Within r²SCAN, FeGe2 (P42/mnm) is found to have an elastic constant C44 of 82.04 GPa and a Poisson's ratio (Hill average) of 0.268.

Within r²SCAN, zircon-type scandium orthovanadate is found to have an elastic constant C44 of 32.85 GPa, a Poisson's ratio (Hill average) of 0.357, a longitudinal speed of sound in a polycrystal of 7.889 km/s, a transverse speed of sound in a polycrystal of 3.723 km/s and an elastic Debye temperature of 547.7 K.